DFT results

Hf2Zr2S5Te3 (space group Pm, #6), 2D slab, thickness 1 layer / rVV10 / formation energy -1.26 eV/atom
YCuSi3 (space group P2/m, #10), (100) surface plane, 7.9 Å thick film / OFR2 (remark: doubtful: it includes the strain energy of another functional's geometry) / surface energy 1.29 J/m2
AgHg2AlSe4 (space group I-42m, #121), (100) surface plane, 6.0 Å thick film / hybrid DFT (HSE06) / calculated band gap 2.70 eV
Ba2SrMgO (space group P4/mmm, #123) / r2SCAN+rVV10 / density of states within about 0.4 eV of the Fermi level 0.746 states/eV per atom
Zr4CSb2As (space group P-3m1, #164), (11-20) surface plane, 5.4 Å thick film / DFT (r2SCAN) / density of states within about 0.2 eV of the Fermi level 0.417 states/eV per atom
Sn3Si5Ge8 (space group R3m, #160) / r2SCAN-L / density of states within about 0.4 eV of the Fermi level 0.052 states/eV per atom
CaAg4P2 (space group P4_2/mnm, #136) / PET-OMat-S (machine-learned potential) (remark: without LO-TO splitting) / highest zone-center phonon 296 cm-1
Pb3SnSe4 (space group I4/mmm, #139), (100) surface plane, 15.2 Å thick film / DFT (r2SCAN) / calculated band gap 0.52 eV
Co2AlGe (space group Fm-3m, #225), Si on the Al site (Si(Al)), substituted fraction x = 1/8 / PBEsol+DMFT / largest lasting moment of a d shell in the paramagnet 0.341 μB / largest instantaneous moment of a d shell 1.348 μB
Mg2Zn2STe3 (space group Pm, #6), As on the S site (As(S)), substituted fraction x = 1/4 / hybrid DFT (HSE06) / calculated widest gap near the Fermi level 2.377 eV / calculated gap between filled and empty levels 0.000 eV
NpAsS (space group P4/nmm, #129), (100) surface plane, 3.8 Å thick film / PBEsol+D3(BJ) (remark: doubtful: it includes the strain energy of another functional's geometry) / surface energy 1.67 J/m2
Ba4Ir3RhSb4F4 (space group I-42m, #121) / DFT (LDA) (remark: doubtful: it includes the strain energy of another functional's geometry) / formation energy -1.89 eV/atom
Li5AgV2S6Se2 (space group Cm) / hybrid DFT (HSE06) / onset of strong absorption (10 per μm) 2.939 eV / reflectance at 589 nm 14.90 % / refractive index at 589 nm 2.257 / extinction coefficient at 589 nm 0.000 / refractive index at 193 nm 1.445 / extinction coefficient at 193 nm 1.240
RbLiZnO2 (space group C2/m, #12) / MACE-MPA-0 (machine-learned potential) / volume 14.5 Å³/atom
WMo2Se3Te3 (space group Cm, #8) / HSE06+D3 / volume 22.7 Å³/atom
MnPt5Ni6 (space group Cmmm, #65) / GAM / density of states within about 0.4 eV of the Fermi level 1.233 states/eV per atom / spin polarisation near the Fermi level -51.40 % / largest spin moment on one atom 3.709 μB
CaGeSeO6 (space group P312, #149), (11-20) surface plane, 7.3 Å thick film / DFT (r2SCAN) / surface energy 1.14 J/m2
Ba2Ir2SnSi (space group P4mm, #99), neutral Ba vacancy (V(Ba)) (next to 4 Ir and 4 Sn), vs. pure elements, 24 atoms/cell / DFT (r2SCAN) (remark: doubtful: it includes the strain energy of another functional's geometry) / formation energy 1.06 eV
Sr4Al2Ge2BiAs (space group Pm, #6) / WC (remark: doubtful: the cell and its end members may not have kept one structure) / energy of mixing from Sr2AlGeAs and Sr2AlGeBi in the P21/m structure 70.31 meV/atom
SrGe3 (space group I4/mmm, #139), Ga on the Ge site (Ga(Ge)) (site 2 of 2), substituted fraction x = 1/24 / vdW-DF3-opt1 (remark: doubtful: it includes the strain energy of another functional's geometry) / substitution energy -0.06 eV
TaPd2 (space group Immm), (100) surface, 5.7 Å film / r2SCAN+SOC / density of states within about 0.2 eV of the Fermi level 1.067 states/eV per atom
HfZr3In4N8 (space group I4mm, #107) / DFT-PBEsol / formation energy -0.80 eV/atom
Sc5Pt4Sn (space group P4/mmm, #123), (110) surface plane, 9.2 Å thick film / hybrid DFT (HSE06) / calculated band gap 0.00 eV
Ca2Pd3AuAl4 (space group P-4m2, #115), Zr on the Ca site (Zr(Ca)), substituted fraction x = 1/8 / DFT (r2SCAN) / substitution energy 0.67 eV